Simulation summary

compound & space group & case & theory & remark & result \\
\hline
Sr/W co-substituted Pca2₁ Hf$_{0.5}$Zr$_{0.5}$O$_{2}$ (Sr on 3.12% of cation sites, W on 3.12% of cation sites) & - & no applied stress, one quasirandom Hf$_{15}$Zr$_{15}$SrWO$_{64}$ supercell, single-domain homogeneous reversal, Pbcm-mediated, O crossing from one side of the cation planes to the other & DFT-LDA & the same calculation in r2SCAN+rVV10 missed its lab check; real films switch at far lower fields & intrinsic coercive field from the path's steepest slope (forward) 16.7 MV/cm; intrinsic coercive field from the path's steepest slope (backward) 18.6 MV/cm \\
adatom of sulfur on the (100)-oriented copper surface & - & S coverage 1.7 atoms/nm², lowest-energy site & rev-vdW-DF2 & - & largest displacement of a host atom 0.10 Å; strain energy of the host lattice 0.10 eV \\
phosphorus vacancy near the heterointerface of pseudomorphic In$_{0.5}$Ga$_{0.5}$As grown on InP(001) & - & depth 5.2 Å in InP from interface 1, 4 In nearest neighbours & HISS & one site in one model; a metastable level in HSE06; the same calculation in HSE06 missed its lab check & transition level above valence band of In0.5Ga0.5As (+3/+2) 0.10 eV; transition level above valence band of In0.5Ga0.5As (0/-1) 0.75 eV \\
Li on Cu's site in amorphous Cu50Ta50 & - & mean over sites & RPBE on r2SCAN geometries & the same calculation in r2SCAN missed its lab check; a learned potential made the glass; only 1 site gave a value; sites were chosen for an easy hop of the host's atom & activation energy of the vacancy hop relative to Cu's own (barrier difference less binding) -0.34 eV \\
β-gallium(III) oxide & - & Ga-site vanadium, octahedrally coordinated Ga site, q = +2, without phonon-carrier scattering, orientation-averaged & r2SCAN + T-matrix and Boltzmann transport & this method missed its lab check on dopants that give free carriers; the defect's scattering is probably a little low; the change in the bonds probably reaches beyond the atoms calculated & threshold defect concentration (lowering the lattice thermal conductivity at 300 K by 10%) 4.1e+19 cm⁻³; threshold defect concentration (lowering the lattice thermal conductivity at 300 K by 50%) 7e+20 cm⁻³ \\
Pb$_{2}$ZrTiO$_{6}$ (PZT 50/50) & #160 & Ti-site Al & r2SCAN meta-GGA & - & unpaired electrons (charge +1) 0.0 \\
Cu on a Si site at the Si-terminated NiSi$_{2}$(111)/Ti-terminated TiN(111) coincidence interface & - & lowest-energy site, one solute atom per 0.88 nm², 7:12 surface unit cell match, twist angle 10.9°, TiN strain -2.8% and -2.8% & r2SCAN meta-GGA & an idealized interface, with no sites tried inside the TiN & shortest Cu-Ni distance from the solute 2.47 Å; shortest Cu-Si distance from the solute 2.53 Å; Bader charge of the Cu solute 0.05 e; Voronoi volume of the Cu solute 13.6 Å³ \\
free-standing GeO$_{2}$ in the rutile structure (P42/mnm, (101) slab, thickness = 6 cation layers) & - & cell: 2×1, cell area: 46 Å², NH$_{3}$ uptake: 2 per face per cell & LDA on r2SCAN+rVV10 geometries & not checked against measurements; sensitive to the arrangement of H & magnitude of the difference between its faces' vacuum levels 0.00 eV \\
pristine Co(0001) & - & Ta atom (in Cl4Ta; bonded to 4 Cl, and to 2 Co of the surface) of the adsorbed product of the step TaCl5 → TaCl4* + Cl*, adsorbate coverage of 1.19 per nm² & r2SCAN on r2SCAN+rVV10 geometries & the product may have lower forms & Bader charge of Ta (ground state) 1.85 e; Bader charge of Ta (with the core hole, counting its charge) 1.33 e; local spin moment of Ta (ground state) -0.37 μB; local spin moment of Ta (with the core hole) -1.09 μB; adsorbate's gain of Bader electrons with the core hole (which overstates the charge transfer) 1.33 \\
bare (0001)-oriented β-Si$_{3}$N$_{4}$ surface & - & surface Si atom (bonded to 3 N, and to N of the adsorbate; 0.2 Å below the adsorbate-free surface's top heavy atom; one of 3 alike) beside intact adsorbed Zr(NMe2)4, adsorbate coverage of 0.67 per nm² & r2SCAN on r2SCAN+rVV10 geometries & the surface is metastable, as it has a lower form; partly dissociated, with a bond stretched by over 18% & Bader charge of Si (ground state) 3.05 e; Bader charge of Si (with the core hole, counting its charge) 2.94 e; range of the initial-state Si 2p3/2 shifts over the like atoms (highest less lowest) 0.08 eV \\
(111)-stacked superlattice of perovskite-structured BaTiO$_{3}$ and CaTiO$_{3}$ & - & 2/2 cation-layer sequence, fully relaxed, R3 symmetry, pseudocubic axes in ascending order a ≤ b ≤ c & PBEsol on r2SCAN+rVV10 geometries & not checked against measurements & mean Born effective charge of Ba along a 2.76 e; mean Born effective charge of Ba along b 2.76 e; mean Born effective charge of Ba along c 2.76 e; mean Born effective charge of Ca along a 2.55 e; mean Born effective charge of Ca along b 2.55 e; mean Born effective charge of Ca along c 2.55 e \\
MeOH adsorbed on bare Nb(110) & - & coverage 0.81 per nm², intact & rev-vdW-DF2 & the same calculation in r2SCAN+rVV10 missed its lab check; at best metastable, as a reacted form is lower in r2SCAN+rVV10 & adsorption energy (negative if bound) -0.88 eV \\
amorphous indium zinc oxide with an atomic In:Zn ratio of 1:3 & - & O atom (neighbours In at 2.11 Å (which has 5 O), In at 2.12 Å (6 O), In at 2.13 Å (3 O); 2.67 Å from the defect) at an O vacancy holding one H (charge -1; as H on metal; the missing O was bonded to 2 In and 2 Zn; nearest metals Zn at 2.1 Å, In at 2.2 Å, In at 2.3 Å, Zn at 2.8 Å and Zn at 3.0 Å) & LAK on r2SCAN geometries & such values missed their lab check; a learned potential made the glass; it may ionize in a larger cell; metals trap two of the electrons, and in HSE06 such forms are almost never as stable as charge +1 & quadrupole coupling C_Q of ¹⁷O 4.38 MHz; field-gradient asymmetry η 0.62 \\
amorphous multicomponent oxide with In, Ga and Zn cations in a mole ratio of 1:2:1 & - & O atom (bonded to 1 Ga and 2 Zn; 2.92 Å from the defect) at an O vacancy with one H 3.5 Å away (charge -1; as H on metal; the missing O was bonded to 1 In and 2 Ga; the metals nearest to the vacant site are In at 1.5 Å, Ga at 1.7 Å, In at 2.6 Å, Ga at 2.9 Å and Ga at 3.2 Å) & HSE06 on r2SCAN geometries & such values missed their lab check; a learned potential made the glass; metals trap two of the electrons, and in HSE06 such forms are almost never as stable as charge +1; the sign means little, as η is near 1 & quadrupole coupling C_Q of ¹⁷O -4.25 MHz \\
Al site occupied by Ge in a stack of amorphous Al$_{2}$O$_{3}$ between two Mo(110) contacts with an extra 6.2 O per nm² & - & interface 1, 2.4 Å from the electrode's outer plane, site bound to 5 O, 8.9×10¹³ /cm² & HSE06 hybrid DFT & one site in one model; includes a wider rearrangement of the stack; only its sign was checked against measurements & shift of the electron barrier (positive if the effective work function rises) -0.13 eV \\
Al$_{3}$Pt$_{2}$ & #164 & suspended (01$\bar{1}$2)-oriented film, 0.42 nm in thickness,, 6-layer slab at 300 K, current in the [2$\bar{1}$$\bar{1}$0] direction & PBEsol on rescaled r2SCAN geometries & not checked against measurements & ballistic conductance per width 4.43 G₀/nm; ballistic conductance per cross-sectional area 0.812 ×10¹⁵ S/m²; ratio to the bulk's ballistic conductance per area 1.67; ratio to the bulk's conductivity (at the same constant relaxation time) 1.22 \\
pristine Ru(0001) & - & C atom (in C7H9; bonded to 3 H and C) of the adsorbed product of the step Ru(EtCp)2 → Ru(EtCp)* + EtCp*, adsorbate coverage of 0.99 per nm² & RPBE ΔSCF on r2SCAN+rVV10 geometries & not checked against measurements; the product may have lower forms & core-level C 1s binding-energy shift (relative to C bonded to 3 H and C in gaseous Ru(EtCp)2, after adding the adsorbate-free surface's work function) -0.41 eV \\
a stack of MoS2, MoS2 and WS2 (bottom to top) in AbA BaB CbC stacking & - & sites lettered from the bottom, anions in capitals, strained to a common lattice & optB86b-vdW & not checked against measurements; this method probably binds layers somewhat too strongly & interlayer binding energy (per interface) 25.24 meV/Å² \\
clean (110) surface of In$_{0.5}$Ga$_{0.5}$As & - & surface Ga atom (bonded to 3 As, and to O of the adsorbate; 0.6 Å below the adsorbate-free surface's top heavy atom) beside intact adsorbed H2O2, adsorbate coverage of 0.69 per nm² & HSE06 ΔSCF on r2SCAN+rVV10 geometries & its lab check passed, but had no case like this; the alloy is an ordered stand-in; at best metastable, as a reacted form is lower & core-level Ga 2p3/2 binding-energy shift (relative to the substrate's own line) 0.17 eV \\
Ru at the Rh(111)/TaN(0001) coincidence interface with Ta-terminated WC-type TaN & - & solute occupying the most open Rh site, one per 1.00 nm², surface cells matched 16:13, rotated by 13.9°, TaN strained 1.5% and 1.5% & r2SCAN meta-GGA & not checked against measurements; an idealized interface, with no sites tried inside the TaN & segregation energy from a substitutional site in bulk Rh (negative if bound) 0.25 eV \\
amorphous multicomponent oxide with In, Ga and Zn cations in a mole ratio of 1:3:2 & - & O atom (bonded to 1 In and 2 Ga; 3.54 Å from the defect) at interstitial H (charge -1; as a hydroxyl; nearest metals Ga at 2.3 Å, Zn at 2.4 Å, Zn at 2.7 Å, In at 2.8 Å and Ga at 2.8 Å) & LAK on r2SCAN geometries & such values missed their lab check; a learned potential made the glass; metals trap two of the electrons, and in HSE06 such forms are almost never as stable as charge +1; includes a lasting rearrangement of the glass & quadrupole coupling C_Q of ¹⁷O 4.21 MHz \\
hydrogen-passivated Ge(100)-2×1 surface with a single H on every dimer atom & - & Cl atom (bonded to Ge of the surface) of the adsorbed product of the step Ge-H* + BCl3 → Ge-Cl* + BHCl2, adsorbate coverage of 0.78 per nm² & PBEsol ΔSCF on r2SCAN+rVV10 geometries & not checked against measurements; the product may have lower forms & core-level Cl 2p3/2 binding-energy shift (relative to Cl bonded to B in gaseous BCl3) -3.79 eV \\
heterostructure of monolayer SnSe$_{2}$ on polar monolayer CuBiP$_{2}$Se$_{6}$ & - & √3×√3 overlayer rotated by 30° on a 1×1 polar layer strained to match it, the polar layer's out-of-plane polarization pointing away from SnSe$_{2}$, which sits on the face lacking Cu & HSE06 on r2SCAN+rVV10 geometries & not checked against measurements & valence band maximum relative to the vacuum above (at 0.50 of the way from Γ to M in the supercell's folded zone) -6.387 eV; share of the valence band maximum on layer 1 from the bottom 93 %; share of the valence band maximum on layer 2 from the bottom 7 %; conduction band minimum relative to the vacuum above (at M in the supercell's folded zone) -5.036 eV; share of the conduction band minimum on layer 1 from the bottom 4 %; share of the conduction band minimum on layer 2 from the bottom 96 % \\
Hf(CpH)(NH2)Cp adsorbed on Hf/N-terminated HfN(100) & - & - & r2SCAN+rVV10//rev-vdW-DF2 & the same calculation in rev-vdW-DF2 missed its lab check & formation energy (against Hf(s), CH4(g), NH3(g) and H2(g)) 8.09 eV \\